Computed values

Crystal & Space group & Case & Theory & Result \\
\hline
Sr3PdSn3Bi2 & P31m & neutral Sn-on-Bi antisite, 27-atom cell & LDA & average DOS within approximately ±0.4 eV of the Fermi level 0.463 states/eV per atom \\
Nb3Mo4 & R-3 & - & PBEsol & C$_{33}$ 336.8 GPa; C$_{44}$ 116.9 GPa; Poisson's ratio from the Hill-averaged bulk and shear moduli 0.324 \\
InCdSbSe & R3m & (11-20)-oriented surface, 11.2-Å-thick slab & PET-OMat-S (machine-learned potential) & surface energy 0.25 J/m² \\
TiMn$_2$Se$_4$ & Cm & (010)-oriented surface, 7.0-Å-thick slab & PET-OMat-S (machine-learned potential) & surface energy 0.35 J/m² \\